DFT results

## clean m-HfO2(-111), one impact of a neutral 25 eV N atom, normal incidence, impact line 0.80 Å from an O atom 1.2 Å below the top and 1.59 Å from a Hf atom 1.2 Å below the top, slab at 0 K
RPBE on r2SCAN geometries results
remark: not checked against measurements; one trajectory, not a mean
energy of the relaxed slab containing the N, plus the ejecta at rest, minus that of the untouched slab and the free projectile: -1.62 eV

## H-terminated Si(111) with 5.2 H per nm² replaced by Cl, one impact of a neutral 50 eV Ar atom, normal incidence, aimed 0.1 Å from the highest Si atom, on a line passing 0.10 Å from an H 1.5 Å above the top and 0.10 Å from an Si at the top, slab at 0 K
PBEsol on r2SCAN geometries results
remark: not checked against measurements; one trajectory, not a mean
E(relaxed slab) + E(departed species at rest) − E(initial slab) − E(free projectile): 8.71 eV

## pristine (100) facet of MgO, one impact of a neutral 5 eV H atom, incident along the normal, on a line that passes 1.09 Å from O at the top and 1.11 Å from Mg at the top, slab at 0 K
r2SCAN meta-GGA results
remark: not checked against measurements; one trajectory, not a mean
energy of the relaxed slab containing the H, plus the ejecta at rest, minus that of the untouched slab and the free projectile: 0.39 eV

## pristine molybdenum (110) surface, one impact of a neutral 50 eV Ar atom, θi = 0° from the normal, aim point 0.1 Å off the topmost Mo, impact parameter b = 0.10 Å (top Mo) and 1.47 Å (Mo, 2.1 Å deep), T_slab = 0 K
r2SCAN meta-GGA results
remark: not checked against measurements; not converged with the k-mesh; one trajectory, not a mean
E(relaxed slab) + E(departed species at rest) − E(initial slab) − E(free projectile): 2.97 eV

## unsupported monolayer h-BN, one impact of a neutral 50 eV Ar atom, incident along the normal, aimed at a point 0.1 Å from the highest B atom, on a line that passes 0.10 Å from B at the top and 1.38 Å from N at the top, slab at 0 K
PBEsol on r2SCAN geometries results
remark: not checked against measurements; one trajectory, not a mean
E(relaxed slab) + E(departed species at rest) − E(initial slab) − E(free projectile): 17.00 eV

## α-quartz SiO2(0001) with 9.7 geminal silanols per nm², after adding 5.6 HF per nm², one impact of a neutral 25 eV Ar atom, perpendicular incidence, aimed 0.1 Å off the highest Si atom, path 0.63 Å from O (3.1 Å above the top) and 0.63 Å from H (2.6 Å above the top), substrate at 0 K
PBEsol on r2SCAN geometries results
remark: not checked against measurements; a longer run might end differently; one trajectory, not a mean
E(relaxed slab) + E(departed species at rest) − E(initial slab) − E(free projectile): 2.25 eV

## rearranged form of amorphous Si3N4 with F and NH, one impact of a neutral 25 eV Cl atom, incident along the normal, on a line that passes 1.77 Å from H 0.7 Å above the top and 1.30 Å from N at the top, slab at 0 K
RPBE on r2SCAN geometries results
remark: not checked against measurements; a longer run might end differently; one trajectory, not a mean; a learned potential made the glass
energy of the relaxed slab containing the Cl, plus the ejecta at rest, minus that of the untouched slab and the free projectile: -0.58 eV

## bare Cu(111), one impact of a neutral 50 eV Ar atom, incident at 30° from the normal, on a line that passes 0.44 Å from Cu at the top and 1.77 Å from Cu at the top, slab at 0 K
PBEsol on r2SCAN geometries results
remark: not checked against measurements; one trajectory, not a mean
E(relaxed slab) + E(departed species at rest) − E(initial slab) − E(free projectile): 1.93 eV

## GaN(0001) with 0.75 ML Cl (three per four top-layer Ga atoms), one impact of a neutral 35 eV Ar atom, along the normal, straight-in line passing 1.42 Å from Cl (z = +1.8 Å) and 0.16 Å from Ga (z = −0.1 Å), z from the top, slab at 0 K
PBEsol on r2SCAN geometries results
remark: not checked against measurements; one trajectory, not a mean
E(relaxed slab) + E(departed species at rest) − E(initial slab) − E(free projectile): 3.65 eV